Calculated properties

Al₂GeSe (I-42d) was studied in DFT (LDA) (remark: doubtful: it includes the strain energy of another functional's geometry), where its formation energy per atom equals -0.3 eV/atom.
Within DFT-r2SCAN, Rh₃Ta (P6₃/mmc) is found to have a formation energy per atom of -0.6 eV/atom.
Al₂In₃B₃P₈ (P222) was studied in MS2, where its formation energy per atom equals -0.2 eV/atom.
Within DFT-r2SCAN, Re₂Mo₃S₁₀ (Cm) (remark: doubtful: it includes the strain energy of another functional's geometry) is found to have a formation energy per atom of -0.8 eV/atom.
GaAlIn₂Se₆ (P1) was studied in PET-OMat-S (machine-learned potential), where its formation energy per atom equals -0.6 eV/atom.
BiAg₂SbO₂S₂ (Imma) was studied in r²SCAN+D4 (remark: doubtful: it includes the strain energy of another functional's geometry), where its formation energy per atom equals -0.7 eV/atom.
Within TM, B2PSb (R3m) (remark: doubtful: it includes the strain energy of another functional's geometry) is found to have a formation energy per atom of 0.1 eV/atom.
Hf₃Fe₂Si₄ (C2/m) was studied in DFT-HSE06 (remark: doubtful: it includes the strain energy of another functional's geometry), where its formation energy per atom equals -0.5 eV/atom.
Within DFT (LDA), Ni₇Pt₃ (Pmm2) (remark: doubtful: it includes the strain energy of another functional's geometry) is found to have a formation energy per atom of 0.0 eV/atom. Measurements on Pt0.3Ni0.7 (alloy, Fm-3m) find a formation enthalpy of -7.811 kJ/mol (298 K, solid solution, from solid Pt and Ni).
Cu₄AgPt₂ (R3m) was studied in BEEF-vdW (remark: doubtful: it includes the strain energy of another functional's geometry), where its formation energy per atom equals 0.0 eV/atom.
Within DFT (LDA), MgAgSb (I-4c2) (remark: doubtful: it includes the strain energy of another functional's geometry) is found to have a formation energy per atom of -0.2 eV/atom.
PdBaGe (P2₁3) was studied in r²SCAN+D3(BJ), where its formation energy per atom equals -0.8 eV/atom.
Within BEEF-vdW, ZnP2 (Pna21) (remark: doubtful: it includes the strain energy of another functional's geometry) is found to have a formation energy per atom of -0.3 eV/atom. Experimentally, ZnP2 (phase not stated) has a formation enthalpy of -101.7 kJ/mol (298 K, relative to white phosphorus).
Within MS-PBEl, RbClF (I4/mmm) (remark: doubtful: it includes the strain energy of another functional's geometry) is found to have a formation energy per atom of -1.8 eV/atom.
Tl2LiMnH6 (P-3m1) was studied in DFT-PBEsol, where its formation energy per atom equals 0.1 eV/atom.
Ni₂VTiGe₄ (I4/mmm) was studied in MACE-MPA-0 (machine-learned potential), where its formation energy per atom equals -0.3 eV/atom.